Sr2P (001) surface in Fd-3m, 6.2 Å thick layer / HSE06 hybrid DFT (remark: doubtful: it includes the strain energy of another functional's geometry) / surface energy γ: 0.42 J/m^2
Ta5W4Al in P4/mmm, (110) surface, 4.6 Å film / HSE06 hybrid DFT (remark: doubtful: it includes the strain energy of another functional's geometry) / surface energy γ: 2.95 J/m^2
RaS2 in C2/c, (010) surface, 4.8 Å film / r2SCAN meta-GGA (remark: doubtful: it includes the strain energy of another functional's geometry) / surface energy γ: 0.45 J/m^2
Ir8In (110) surface in I4/mmm, 11.6 Å thick layer / HSE06 hybrid DFT (remark: doubtful: it includes the strain energy of another functional's geometry) / surface energy γ: 3.25 J/m^2
ScSH (11-20) surface in P-6m2, 6.9 Å thick layer / DFT-LDA (remark: doubtful: it includes the strain energy of another functional's geometry) / surface energy γ: 1.46 J/m^2
Cs2HgF4 (001) surface in I4/mmm, 14.2 Å thick layer / SevenNet-l3i5 (machine-learned potential) / surface energy γ: 0.12 J/m^2
Y4SiAs2Se (100) surface in I-4m2, 8.6 Å thick layer / MACE-MPA-0 (machine-learned potential) / surface energy γ: 0.74 J/m^2
NaNiO2 (010) surface in Pmmn, 11.3 Å thick layer / r2SCAN meta-GGA (remark: doubtful: a missing or small moment may come from starting with too little spin, or none) / surface energy γ: 0.24 J/m^2
gamma-SrRh2As2 (100) surface, 4.0 Å thick layer / r²SCAN+SOC (remark: doubtful: it includes the strain energy of another functional's geometry) / surface energy γ: 1.02 J/m^2
AgCu9 (100) surface in Cmmm, 3.6 Å thick layer / HSE06 hybrid DFT (remark: doubtful: it includes the strain energy of another functional's geometry) / surface energy γ: 1.31 J/m^2
AuAsTe (100) surface in P-1, 11.8 Å thick layer / MS-PBEl (remark: doubtful: it includes the strain energy of another functional's geometry) / surface energy γ: 0.31 J/m^2
MgZnSe2 (010) surface in Pmc2_1, 7.1 Å thick layer / HSEsol (remark: doubtful: it includes the strain energy of another functional's geometry) / surface energy γ: 0.47 J/m^2
Mg2Cd3S5 (11-20) surface in R-3m, 7.5 Å thick layer / HSE06 hybrid DFT (remark: doubtful: it includes the strain energy of another functional's geometry) / surface energy γ: 0.68 J/m^2
Ca3Ga4Al2 (010) surface in C2/m, 6.6 Å thick layer / SevenNet-0 (machine-learned potential) / surface energy γ: 0.76 J/m^2
Co3Pd3Ni (11-20) surface in R3m, 6.5 Å thick layer / vdW-DF2 (remark: doubtful: it includes the strain energy of another functional's geometry) / surface energy γ: 1.27 J/m^2
In2AsSb (110) surface in I-42d, 13.4 Å thick layer / DFT (PBEsol) / surface energy γ: 0.49 J/m^2
MoCr8 (101) surface in I4/mmm, 8.1 Å thick layer / DFT-LDA (remark: doubtful: it includes the strain energy of another functional's geometry) / surface energy γ: 3.91 J/m^2
FePt5 in P-62m, (10-10) surface, 16.5 Å film / r2SCAN meta-GGA / surface energy γ: 2.13 J/m^2
W2MoVO8 in Cmm2, (100) surface, 10.2 Å film / r2SCAN meta-GGA (remark: doubtful) / surface energy γ: 1.17 J/m^2
Hf2TaIr in P4/mmm, (110) surface, 9.2 Å film / HSE06 hybrid DFT (remark: doubtful: it includes the strain energy of another functional's geometry) / surface energy γ: 1.98 J/m^2
AcOH (10-10) surface in R-3m, 4.8 Å thick layer / MACE-MPA-0 (machine-learned potential) / surface energy γ: 0.94 J/m^2
Cd3S2Te (010) surface in Imm2, 19.3 Å thick layer / Stillinger-Weber (force field) / surface energy γ: 0.85 J/m^2
PtAu3 in P-6m2, (11-20) surface, 4.2 Å film / DFT-LDA (remark: doubtful: it includes the strain energy of another functional's geometry) / surface energy γ: 2.01 J/m^2
MnRhSb (110) surface in F-43m, 8.5 Å thick layer / vdW-DF2 (remark: doubtful: it includes the strain energy of another functional's geometry) / surface energy γ: 0.93 J/m^2
CaMg2P2O8 (10-11) surface in P-3, 7.7 Å thick layer / HSE06 hybrid DFT / surface energy γ: 0.48 J/m^2
PrAu2In in Fm-3m, (110) surface, 5.0 Å film / r2SCAN meta-GGA / surface energy γ: 0.19 J/m^2
BaAgZn2 in R-3m, (11-20) surface, 9.0 Å film / MS-PBEl (remark: doubtful: it includes the strain energy of another functional's geometry) / surface energy γ: 0.62 J/m^2
HfPdCuGa (110) surface in F-43m, 8.8 Å thick layer / r2SCAN meta-GGA / surface energy γ: 1.69 J/m^2
FeCo5Al6 (010) surface in Cmmm, 12.0 Å thick layer / DFT-LDA (remark: doubtful: it includes the strain energy of another functional's geometry) / surface energy γ: 2.70 J/m^2
Nb5TiC6 (010) surface in C2/m, 14.1 Å thick layer / r2SCAN meta-GGA / surface energy γ: 3.32 J/m^2
Ca2Zn3Ge (010) surface in Pmc2_1, 7.7 Å thick layer / r²SCAN+SOC (remark: doubtful: it includes the strain energy of another functional's geometry) / surface energy γ: 1.02 J/m^2
Pd2Ni (110) surface in Immm, 10.8 Å thick layer / r2SCAN meta-GGA / surface energy γ: 1.47 J/m^2